Within DD-RSH-CAM, a scandium substitutional on zinc (Sc(Zn)) in Mg1 Se2 Zn1 (P4̄m2, tetragonal) (ordered alloy) is found to have a distance between Sc and its nearest neighbor Se in the +1 charge state of 2.54 Å, a Sc off-site displacement, q = +1 of 0.00 Å, a distance between Sc and its nearest neighbor Se in the 0 charge state of 2.62 Å and a Sc off-site displacement, q = 0 of 0.01 Å.